ZrSn4S10, P substituting for S (site 2 of 5) in a sheet, 1 in 20 by DFT-r2SCAN → substitution energy E_sub 2.35 eV
hexagonal Ba-Pt compound BaPt [P6_3/mmc], aluminum substituting for platinum, with 6.25% aluminum by DFT-HSE06 → theoretical gap between the highest occupied and lowest unoccupied levels 0.000 eV
tetragonal Nb-Pt-Al compound NbPt3Al2 [P4/mmm] by DFT-PBEsol → near-Fermi-level density of states (DOS, window half-width ≈ 0.2 eV) 0.491 states/eV per atom
monoclinic Pb4Cd2S3Se3 [C2/m] by DFT (LDA) → theoretical Eg 0.23 eV
triclinic Al5Ga3Ge4O20 [P1] by DFT-r2SCAN → cell volume per atom 11.7 Å^3/atom
trigonal Pb2Bi2S3Po2 [P-3m1], neutral polonium interstitial, 36-atom cell, chemical potentials of the pure elements by r2SCAN+rVV10 → formation energy E_f 2.20 eV
monoclinic scandium tantalum niobium carbide (Sc3TaNb2C6) [C2/m] by HISS → near-Fermi-level density of states (DOS, window half-width ≈ 0.4 eV) 0.092 states/eV per atom
LaOAt, neutral oxygen vacancy in a sheet, 24-atom supercell by DFT-PBEsol → CBM depth below vacuum 2.81 eV
tetragonal rubidium sodium selenide (RbNaSe) [P4/nmm], (100) facet, 12.0-Å-thick slab by DFT-PBEsol → ionization potential (IP) 3.77 eV
orthorhombic ZnGaNO [Pmc2_1], (010) facet, 11.2-Å-thick slab by LAK → CBM depth below vacuum 4.40 eV
tetragonal Sr-Pd-Au-Sn compound SrPdAuSn2 [P4/nmm], (100) facet, 7.0-Å-thick slab by DFT-r2SCAN → average nearest-neighbor distance ⟨dNN⟩ 2.840 Å, distance between the top and bottom atomic planes of the slab 5.157 Å, shortest interatomic distance 2.626 Å
trigonal Bi2Sb4S2Te7 [P3m1], chlorine substituting for tellurium (site 5 of 7), 1/21 substitution by r2SCAN+D3(BJ) (remark: doubtful: the cells may differ in a second way, such as a distortion that only some of them made, so their differences needn't come from the stated change) → lattice parameter a 4.256 Å, cell length c 30.17 Å, average distance from the dopant site to its 6 nearest neighbors 3.209 Å, volume change per atom 0.463 %
tetragonal iron indium sulfide (FeIn2S4) [I-42m] by DFT-PBEsol → near-Fermi-level density of states (DOS, window half-width ≈ 0.4 eV) 0.333 states/eV per atom, spin polarization near the Fermi level -97.42 %, max. atomic spin moment ms 3.118 Bohr magnetons
monoclinic titanium zinc antimonide (Ti8ZnSb2) [C2/m], (001) facet, 19.1-Å-thick slab by MACE-MPA-0 (machine-learned potential) → surface energy σ 1.22 J m-2
orthorhombic tantalum iron silicide (TaFeSi) [Pnma], (100) facet, 9.2-Å-thick slab by DFT (LDA) (remark: doubtful: it includes the strain energy of another functional's geometry) → surface energy σ 3.86 J m-2
Ti2AlC MAX phase [P6_3/mmc], lead substituting for aluminum, with 25% lead by DFT-PBEsol → near-Fermi-level density of states (DOS, window half-width ≈ 0.4 eV) 0.394 states/eV per atom